First-principles data

crystal & symmetry & case & method & result \\
\hline
ordered Hf0.75Zr0.25O2 & P-42m & biaxially strained by -1.5% in the (001) plane & GGA-PBE & energy relative to the unstrained cell 8.990 meV/atom; mean in-plane stress, positive in tension -8.532 GPa \\
Sn2Ga3Ag3 & Pmm2 & - & GGA-PBE & longest distance from Sn to its first shell of neighbours 3.565 Å \\
ordered In0.5Ga0.5N & P3m1 & biaxially strained by -3% in the (11-20) plane & GGA-PBEsol & volume 13.0 Å³ per atom \\
Ti3ZnLa2O10 & I-4m2 & ε_biax = +1.6% in the (110) plane, all other strains zero & GGA-PBE & mean distance to the nearest neighbour 2.005 Å; shortest distance from O to its first shell of neighbours 1.813 Å; longest distance from O to its first shell of neighbours 1.994 Å \\
cubic CsPbBr3 & Pm-3m & +3% biaxial strain in the (111) plane & HSE06@PBE & calculated smallest direct gap 1.898 eV \\
WTiN2 & R-3m & - & GGA-PBEsol & density of states within about 0.2 eV of the Fermi level 0.516 states/eV per atom; mean Fermi velocity 6.118 10⁵ m/s \\
ordered Sc0.5In0.5N & R-3m & - & PBE0 & calculated band gap 2.87 eV \\
AuHf2 & I4/mmm & - & AM05 & calculated band gap 0.00 eV \\
GeSn8C & Imm2 & - & GGA-PBE & density 5.598 g/cm³; mean distance to the nearest neighbour 2.672 Å; lattice constant a 4.379 Å; lattice constant b 4.403 Å; lattice constant c 31.83 Å; mean distance from the Sn site to its 4 nearest neighbours 2.763 Å \\
InCd2AgSe4 & Cm & - & MACE-MPA-0 (machine-learned potential) & formation energy -0.52 eV per atom \\
ordered GeS0.25Se0.5Te0.25 & C2/m & - & PET-OMAD-S (machine-learned potential) & lowest optical phonon at the zone centre (negative if imaginary) -95.19 cm⁻¹ \\
ordered Hf0.5Ti0.5N & P-6m2 & - & GGA-PBE & density of states within about 0.2 eV of the Fermi level 0.268 states/eV per atom \\